Computed values

| Compound | System | Functional | Remark | Computed slab band gap before the recoil [eV] |
|---|---|---|---|---|
| Si(100)-(2×1), with one OH and one H on each dimer, and every OH on the same side of the row | recoil ejection of H from the surface, H recoil perpendicular to and away from the surface, outermost site, 1 H–O surface bond, cell area 1.18 nm², 0 K | r2SCAN | on a coarse k-mesh that may miss the band edges | 1.58 |